We ran HSE on cubic CsVN₂ (space group Fd3̄m, cubic) and found that its Poisson's ratio (Hill average) is 0.310, its longitudinal speed of sound in a polycrystal is 6.193 km/s, its transverse speed of sound in a polycrystal is 3.250 km/s and its elastic Debye temperature is 415.0 K.

We ran r²SCAN on cubic PtSTe (space group F4̄3m, cubic) and found that its Poisson's ratio (Hill average) is 0.287, its longitudinal speed of sound in a polycrystal is 3.287 km/s, its transverse speed of sound in a polycrystal is 1.797 km/s and its elastic Debye temperature is 203.5 K.

We ran GAM on cubic Sc₄GeTe₃ (space group Pm3̄m, cubic) and found that its Poisson's ratio (Hill average) is 0.292, its longitudinal speed of sound in a polycrystal is 4.233 km/s, its transverse speed of sound in a polycrystal is 2.294 km/s and its elastic Debye temperature is 260.6 K.

We ran GGA-PBEsol on cubic TiMo₂ (space group Fd3̄m, cubic) and found that its Poisson's ratio (Hill average) is 0.354, its longitudinal speed of sound in a polycrystal is 6.077 km/s, its transverse speed of sound in a polycrystal is 2.890 km/s and its elastic Debye temperature is 380.5 K.

When tetragonal TiRhCoTl (space group I4̄m2, tetragonal) (keeping the TiRhCoCd lattice) is calculated with GGA-PBEsol, the Poisson's ratio (Hill average) is 0.407, the longitudinal speed of sound in a polycrystal is 4.876 km/s, the transverse speed of sound in a polycrystal is 1.930 km/s and the elastic Debye temperature is 269.1 K.

When Nb2MoNi (space group Fm-3m) is calculated with r²SCAN, the Poisson's ratio (Hill average) is 0.366, the longitudinal speed of sound in a polycrystal is 5.666 km/s, the transverse speed of sound in a polycrystal is 2.605 km/s and the elastic Debye temperature is 349.5 K.

When tetragonal LaCdIn₅ (space group P4/mmm, tetragonal) is calculated with optB88-vdW, the Poisson's ratio (Hill average) is 0.358, the longitudinal speed of sound in a polycrystal is 2.940 km/s, the transverse speed of sound in a polycrystal is 1.383 km/s and the elastic Debye temperature is 151.9 K.

We ran r²SCAN on Ga2RuIr (space group Fm-3m) and found that its Poisson's ratio (Hill average) is 0.301, its longitudinal speed of sound in a polycrystal is 5.396 km/s, its transverse speed of sound in a polycrystal is 2.879 km/s and its elastic Debye temperature is 401.3 K.